Computed values

compound; space group; system; functional; computed energy gap [eV]; experiment
NbSbO₄; Cc; -; HSE06; 3.7; NbSbO4 (Pna21): band gap = 3.1 eV (powder)
alpha-potassium hydrogen difluoride; -; -; HSE06; 9.5; -
PdTcBr6; R3; -; HSE06; 1.7; -
intermetallic Sc₂Zr₃Ga₃; P6₃/mcm; no spin; r2SCAN; 0.0; -